First-principles data

crystal & symmetry & system & method & remark & E_f [eV] \\
\hline
ordered Mg1.5Cd0.5SnO4 & Imm2 & neutral Cd-on-Mg antisite (6-fold site), 28-atom cell, from the pure elements & optB88-vdW & doubtful: it includes the strain energy of another functional's geometry & 4.41 \\
Pt3AuAs8 & R-3 & neutral As vacancy (next to 1 As, 1 Au and 2 Pt), 24-atom cell, from the pure elements & SCAN & doubtful: it includes the strain energy of another functional's geometry & 2.12 \\
HfAsO4F & C2/m & neutral As interstitial, 28-atom cell, from the pure elements & GAM & doubtful: it includes the strain energy of another functional's geometry & 2.75 \\
B3N2As & P3m1 & neutral B vacancy (site 3 of 6), 48-atom cell, from the pure elements & HSE06 & doubtful: it includes the strain energy of another functional's geometry & -2.93 \\
YIrZn4 & F-43m & neutral Ir vacancy, 24-atom cell, from the pure elements & PBEsol & doubtful & 2.87 \\
ordered ZrSe1.5Te0.5 & - & neutral Zr vacancy (next to 5 Se and 1 Te) in a sheet, 24-atom cell, from the pure elements & r2SCAN+rVV10 & doubtful: it includes the strain energy of another functional's geometry & 6.05 \\
WRh6Sn & P4/mmm & neutral Rh vacancy (next to 8 Rh and 4 Sn), 32-atom cell, from the pure elements & r2SCAN+SOC & - & 1.26 \\
YCu6Ge2 & P4/mmm & neutral Cu vacancy (14-fold site), 36-atom cell, from the pure elements & HSE06 & doubtful: it includes the strain energy of another functional's geometry & 0.90 \\